crystal  space group  case  functional  result
BaFeCoP2  I-4m2  -  GGA-PBEsol  density of states within about 0.4 eV of the Fermi energy 0.548 states/eV per atom
TaNiP  Pnma  neutral Ta vacancy defect, 24-atom cell  HSE  density of states within about 0.4 eV of the Fermi energy 0.311 states/eV per atom
AgCu15Al4  P4/mmm  Cd-for-Al substitution (site 1 of 2), 25% Cd  r²SCAN  density of states within about 0.4 eV of the Fermi energy 0.305 states/eV per atom
WSiC2  R3m  -  r²SCAN  density of states within about 0.4 eV of the Fermi energy 0.345 states/eV per atom
NbNiSn  F-43m  -  HISS  density of states within about 0.4 eV of the Fermi energy 0.673 states/eV per atom
NbTi3O8  Pmm2  -  vdW-DF3-opt2  density of states within about 0.4 eV of the Fermi energy 0.496 states/eV per atom
NiAs-type ScTe  -  -  HSE  density of states within about 0.4 eV of the Fermi energy 0.556 states/eV per atom
Mo6IrCu  Pm-3  Li substituting for Cu, 1 in 4  r²SCAN  density of states within about 0.4 eV of the Fermi energy 0.957 states/eV per atom
La6P5S  C2/m  Y substituting for La (site 2 of 2), 1 in 18  r²SCAN  density of states within about 0.4 eV of the Fermi energy 0.199 states/eV per atom
BaPtIn5  P4/mmm  -  GGA-PBEsol  density of states within about 0.4 eV of the Fermi energy 0.360 states/eV per atom
SnSi6C  P3m1  Sb-for-Sn substitution, 1 in 4  SCAN  density of states within about 0.4 eV of the Fermi energy 0.123 states/eV per atom
Ti6C2NO3  C2/m  neutral O vacancy defect (site 2 of 2), 36-atom cell  r²SCAN  density of states within about 0.4 eV of the Fermi energy 0.423 states/eV per atom
Cu3Si2  R-3m  -  r2SCAN+D4  density of states within about 0.4 eV of the Fermi energy 0.258 states/eV per atom
La3Rh2Ga3  P-62m  -  HSE  density of states within about 0.4 eV of the Fermi energy 0.629 states/eV per atom; highest zone-center phonon frequency of the computed cell 176.9 cm⁻¹
CaMgCu  P31m  neutral Mg vacancy, 27-atom cell  GGA-PBEsol  density of states within about 0.4 eV of the Fermi energy 0.593 states/eV per atom
LuPd4  I4/m  -  r²SCAN  density of states within about 0.4 eV of the Fermi energy 0.420 states/eV per atom
TaAsSe  Immm  -  vdW-DF-cx  density of states within about 0.4 eV of the Fermi energy 0.525 states/eV per atom
Ti3TaC2N2  R-3m  neutral H interstitial, 32-atom cell  optB86b-vdW  density of states within about 0.4 eV of the Fermi energy 0.361 states/eV per atom
V5P3N  P63/mcm  -  LDA  density of states within about 0.4 eV of the Fermi energy 0.836 states/eV per atom
W2AgCuAl8  P312  -  WC  density of states within about 0.4 eV of the Fermi energy 0.501 states/eV per atom
Ir5RhAl6  Cmmm  -  GGA-PBEsol  density of states within about 0.4 eV of the Fermi energy 0.322 states/eV per atom; shear modulus (VRH average) 114.0 GPa; Hill-averaged Young's modulus 295.6 GPa; Poisson's ratio νH in the Hill approximation 0.296; polycrystalline longitudinal sound velocity 5.558 km s⁻¹; shear sound speed (polycrystalline) 2.992 km s⁻¹
Mn2FeAl3  P4/mmm  Ga-for-Al substitution (13-fold site), 1 in 12  GGA-PBEsol  density of states within about 0.4 eV of the Fermi energy 0.865 states/eV per atom; DOS spin polarization near EF -38.67 %; net spin magnetization integrated over the cell 16.66 Bohr magnetons; largest single-site spin moment (m_max) 2.049 Bohr magnetons
BaMgAl2  C2/m  -  BEEF-vdW  density of states within about 0.4 eV of the Fermi energy 0.674 states/eV per atom
SrHf3N4  P63/mmc  -  r²SCAN  density of states within about 0.4 eV of the Fermi energy 0.240 states/eV per atom